Compound	Space group	Case	Method	Remark	Result
tetragonal Ti2SrPbO6	P4/mmm	-	mBJ	doubtful	hole effective mass (harmonic mean over directions) 0.989 m0
cubic YbNaCs2Cl6	Fm-3m	+2.4% biaxial strain parallel to (001)	rSCAN	doubtful	hole effective mass (harmonic mean over directions) 1.984 m0
Pb4MgS2Se3	R-3m	-	r2SCAN+SOC	doubtful: the gap is so narrow that the bands may be inverted	hole effective mass (harmonic mean over directions) 0.092 m0
monoclinic C4H11NO2	P21/c	at 3 GPa	rVV10	doubtful: two programs disagree under rVV10	hole effective mass (harmonic mean over directions) 1.395 m0
orthorhombic ScGa5N6	Pmm2	-	MGGAC	-	hole effective mass (harmonic mean over directions) 0.550 m0
C18H12F4	P-1	+1% uniaxial strain along [010]	r2SCAN+D3(BJ)	doubtful	hole effective mass (harmonic mean over directions) 0.596 m0
rhombohedral Y2S2Se	R-3m	-	rev-vdW-DF2	-	hole effective mass (harmonic mean over directions) 1.064 m0; polycrystalline shear modulus in the Voigt-Reuss-Hill approximation 16.46 GPa; Hill-averaged Young's modulus 42.33 GPa; second-order elastic constant C11 95.34 GPa; second-order elastic constant C12 27.85 GPa
tetragonal HZO	P-4m2	+2.4% biaxial strain parallel to (001)	DFT-PBEsol	doubtful	hole effective mass (harmonic mean over directions) 1.347 m0
tetragonal gallium(III) sulfide	I41md	+2% [001] uniaxial strain	DFT-PBEsol	-	hole effective mass (harmonic mean over directions) 0.599 m0; E_strain 1.194 meV per atom; σ_uniaxial (tensile > 0) 0.979 GPa
InGaMgO4	R3m	-1.6% biaxial strain in the (0001) plane	DFT (LDA)	doubtful	hole effective mass (harmonic mean over directions) 2.640 m0
BeSiSb2	Aem2	-	DFT-r2SCAN	-	hole effective mass (harmonic mean over directions) 0.187 m0; ΔE vs. I-42d order 27.44 meV per atom
rhombohedral P2Te2S	R-3m	-	r2SCAN+rVV10	-	hole effective mass (harmonic mean over directions) 0.241 m0